Simulation summary

Within optB88-vdW, AlInN2 (P-4m2) is found to have a mixing energy relative to AlN and InN in the F-43m structure of 65.03 meV atom⁻¹. ordered Al0.75In0.25N (P-43m, cubic) was studied in SCAN+rVV10, where its mixing energy relative to AlN and InN in the F-43m structure equals 59.10 meV atom⁻¹.